Calculated properties

cubic zirconium disulfide (Fm-3m, cubic) was studied in PBEsol, where its V/N equals 19.7 Å³/atom.
Within r²SCAN, tetragonal ordered PbZr0.5Ti0.5O3 (I4/m, tetragonal) (+1.6% (001) biaxial strain) is found to have a computed lowest direct bandgap of 2.605 eV.
Al3As2Sb (I-4m2) (+1% biaxial strain in the (001) plane) was studied in r²SCAN, where its lowest optical phonon frequency at Γ (imaginary shown as negative) equals 79.27 1/cm, its average ε_∞ equals 9.091 and its direction-averaged n(0) equals 3.015.
Within HSE03, a 2D sheet of Bi2SSeTe (both in-plane lattice constants changed by -1.5%) is found to have a computed bandgap energy of 1.76 eV.
Within PBE, orthorhombic SnAl2 (Immm, orthorhombic) (+0.8% (010) biaxial strain) is found to have a near-Fermi-level density of states (DOS, window half-width ≈ 0.2 eV) of 0.459 states/eV per atom, a mean Fermi speed of 13.79 10⁵ m/s and a ⟨σ_∥⟩ (tension positive) of 0.738 GPa.
Within PET-MAD-S 1.6 (machine-learned potential), cubic tetranickel nitride (P-43m, cubic) ((001) in-plane biaxial strain of +2%, no out-of-plane cell relaxation) is found to have a strain energy E_s of 9.541 meV per atom and a ⟨σ_∥⟩ (tension positive) of 6.954 GPa.
Within vdW-DF-cx, GeSi5N8 (Pm) (-2.4% biaxial strain in the (001) plane) is found to have a CBM effective mass of 0.76 m0.
Within r2SCAN+rVV10, LaYTi2O6 (P4/mmm) (at 9 GPa) is found to have a near-Fermi-level density of states (DOS, window half-width ≈ 0.2 eV) of 0.372 states/eV per atom.
Within PBE, HfTiSiGe (Pmmm) is found to have a near-Fermi-level density of states (DOS, window half-width ≈ 0.2 eV) of 0.519 states/eV per atom.
Within PBEsol, monoclinic Mg4CuGaO6 (P2/m, monoclinic) is found to have an E_form of -2.22 eV per atom.
orthorhombic WMoSiN (Pmm2, orthorhombic) was studied in PET-MAD-S 1.6 (machine-learned potential), where its V/N equals 12.8 Å³/atom.
Within PBE, Mg2ZrVS6 (R3) is found to have a magnetic moment of 0.10 μB/atom.